{"compound": "ordered In₀.₇₅Al₀.₂₅N", "space_group": "Pmm2", "method": "hybrid DFT (HSE06)", "computed widest gap in the density of states around E_F [eV]": 1.305, "computed energy of the lowest unoccupied state relative to the highest occupied state [eV]": 1.305}
{"compound": "BaZnCO₃F₂", "space_group": "P6₃/m", "system": "Br_F center, substituted fraction x = 1/12", "method": "HISS", "computed widest gap in the density of states around E_F [eV]": 7.393, "computed energy of the lowest unoccupied state relative to the highest occupied state [eV]": 7.393}
{"compound": "monoclinic WO₃", "space_group": "P2₁/c", "system": "Ti_W center (site 2 of 2), substituted fraction x = 1/8", "method": "DFT (r2SCAN)", "computed widest gap in the density of states around E_F [eV]": 1.011, "measured": "undoped WO3 (P21/c): band gap = 2.7 eV"}
{"compound": "Zn6S5Se", "space_group": "Pm", "system": "neutral Zn vacancy (site 2 of 6), 24-atom cell", "method": "DFT (r2SCAN)", "computed widest gap in the density of states around E_F [eV]": 2.488, "computed energy of the lowest unoccupied state relative to the highest occupied state [eV]": 0.000}
{"compound": "Hf₂TiGeO₈", "space_group": "P2", "method": "evGW0@r²SCAN", "computed widest gap in the density of states around E_F [eV]": 5.822, "computed energy of the lowest unoccupied state relative to the highest occupied state [eV]": 5.822}
{"compound": "Ti₃GeO₈", "space_group": "P2", "method": "HISS", "computed widest gap in the density of states around E_F [eV]": 4.550, "computed energy of the lowest unoccupied state relative to the highest occupied state [eV]": 4.550}
{"compound": "PdGeS", "space_group": "Pca21", "method": "hybrid DFT (HSE06)", "computed widest gap in the density of states around E_F [eV]": 0.525, "computed energy of the lowest unoccupied state relative to the highest occupied state [eV]": 0.525}
{"compound": "Ga₄VO₈", "space_group": "C2/m", "system": "Sn_Ga center (4-fold site), substituted fraction x = 1/8", "method": "r²SCAN50", "remark": "doubtful", "computed widest gap in the density of states around E_F [eV]": 5.595}
{"compound": "ScAgCr2O8", "space_group": "I-4m2", "system": "W substituting for Cr (site 2 of 2), 1 in 6", "method": "BLYP", "computed widest gap in the density of states around E_F [eV]": 0.469, "computed energy of the lowest unoccupied state relative to the highest occupied state [eV]": 0.469}
{"compound": "α-Y₂NCl₃", "system": "Vac_Cl⁰ center (3-fold site), 24-site supercell", "method": "DSH", "computed widest gap in the density of states around E_F [eV]": 3.332, "computed energy of the lowest unoccupied state relative to the highest occupied state [eV]": 1.655, "net μ_spin per cell [Bohr magnetons]": 1, "highest spin moment of any atom [Bohr magnetons]": 0.066}
{"compound": "Zn3SSe2", "space_group": "Cm", "method": "PBEsol+D3(BJ)", "computed widest gap in the density of states around E_F [eV]": 1.541, "computed energy of the lowest unoccupied state relative to the highest occupied state [eV]": 1.541}
{"compound": "LaYAl2O6", "space_group": "Imm2", "system": "neutral Al vacancy, 40-atom cell", "method": "DFT (r2SCAN)", "computed widest gap in the density of states around E_F [eV]": 4.310, "computed energy of the lowest unoccupied state relative to the highest occupied state [eV]": 0.000}
{"compound": "HgGeF₆", "space_group": "R3̄", "system": "Ge_Hg⁰ center, 32-site supercell", "method": "DFT (LDA)", "computed widest gap in the density of states around E_F [eV]": 2.235, "computed energy of the lowest unoccupied state relative to the highest occupied state [eV]": 2.235}
{"compound": "SrWO₄", "space_group": "C2/c", "method": "evGW0@r²SCAN", "computed widest gap in the density of states around E_F [eV]": 7.308, "computed energy of the lowest unoccupied state relative to the highest occupied state [eV]": 7.308}
{"compound": "Ca₂HgSn", "space_group": "Fm3̄m", "method": "hybrid DFT (HSE06)", "computed widest gap in the density of states around E_F [eV]": 0.296, "computed energy of the lowest unoccupied state relative to the highest occupied state [eV]": 0.296}
{"compound": "HfZrPtS₆", "space_group": "P3m1", "method": "DD-RSH-CAM", "computed widest gap in the density of states around E_F [eV]": 1.284, "computed energy of the lowest unoccupied state relative to the highest occupied state [eV]": 1.284}
{"compound": "HgGeSb₂", "space_group": "I4̄2d", "system": "Si_Ge center, substituted fraction x = 1/10", "method": "hybrid DFT (HSE06)", "remark": "doubtful", "computed widest gap in the density of states around E_F [eV]": 0.231, "computed energy of the lowest unoccupied state relative to the highest occupied state [eV]": 0.231}
{"compound": "BaPbSn₂O₆", "space_group": "Pmm2", "system": "Ba_Pb⁰ center, 40-site supercell", "method": "hybrid DFT (HSE06)", "computed widest gap in the density of states around E_F [eV]": 2.731, "computed energy of the lowest unoccupied state relative to the highest occupied state [eV]": 2.731}
{"compound": "BaTiO₃", "space_group": "C222₁", "method": "CAM-B3LYP", "computed widest gap in the density of states around E_F [eV]": 6.675, "computed energy of the lowest unoccupied state relative to the highest occupied state [eV]": 6.675, "measured": "BaTiO3 (P4mm): band gap = 3.2 eV (undoped)"}
{"compound": "In2Ga4P5As", "space_group": "P3m1", "system": "Cd substituting for Ga (site 2 of 4), 1 in 16", "method": "sX-LDA", "computed widest gap in the density of states around E_F [eV]": 1.076, "computed energy of the lowest unoccupied state relative to the highest occupied state [eV]": 0.000}
{"compound": "Y2MnSe4", "space_group": "I41/amd", "method": "hybrid DFT (HSE06)", "computed widest gap in the density of states around E_F [eV]": 1.665, "computed energy of the lowest unoccupied state relative to the highest occupied state [eV]": 1.665, "highest spin moment of any atom [Bohr magnetons]": 4.599}
{"compound": "NaGeCl3", "space_group": "R3c", "system": "neutral Cl vacancy, 30-atom cell", "method": "DFT (PBEsol)", "computed widest gap in the density of states around E_F [eV]": 1.591, "computed energy of the lowest unoccupied state relative to the highest occupied state [eV]": 0.668}
{"compound": "KH₃O₂", "space_group": "P2₁/c", "system": "Vac_O⁰ center (6-fold site), 24-site supercell", "method": "RS-DDH", "computed widest gap in the density of states around E_F [eV]": 8.638, "computed energy of the lowest unoccupied state relative to the highest occupied state [eV]": 8.638}
{"compound": "MgHg3Te4", "space_group": "P-43m", "method": "hybrid DFT (HSE06)", "computed widest gap in the density of states around E_F [eV]": 0.795, "computed energy of the lowest unoccupied state relative to the highest occupied state [eV]": 0.795}